Calculated properties

According to DFT (PBEsol), a neutral Ga vacancy (next to 6 Ga and 6 Ti) in TiNbGaC (P-6m2) (32-atom cell) has a DOS within ~0.4 eV of E_F of 0.415 states/eV per atom. According to rev-vdW-DF2, the tetragonal YPd2Sn2 (100) surface (P4/nmm, No. 129) (6.6 Å thin film) (remark: doubtful: it includes the strain energy of another functional's geometry) has a surface energy γ of 1.12 J/m².